Formula, Symmetry, Case, Theory, Remark, Result
LaRh4In6(1 0 0) surface, I-42m, 10.3 Å thin film, BEEF-vdW, doubtful: it includes the strain energy of another functional's geometry, surface formation energy 1.2 J/m2
Hf4V3Fe3W2, R-3m, -, MACE-MPA-0 (machine-learned potential), -, single-crystal elastic constant C44 54.94 GPa; maximum zone-centre vibrational frequency of the computational cell 280.1 1/cm; VRH Poisson's ratio 0.336; longitudinal wave speed cL in a polycrystal 4.580 km s⁻¹; polycrystalline transverse sound velocity 2.276 km s⁻¹; elastic-constant Debye temperature TD 301.0 K
stannite Cu2CdGeSe4, I-42m, "S atom occupying a Se lattice site, on 1 of 16 sublattice sites", r2SCAN meta-GGA, -, a 5.759 Å; unit-cell parameter c 11.03 Å; ⟨d⟩ from the doped site to its 4 NNs 2.356 Å; relative change in volume per atom -0.946 %
ScAgF4(0 1 0) surface, P2_1/c, 10.3 Å thin film, DFT-LDA, -, valence band maximum below the vacuum level 6.8 eV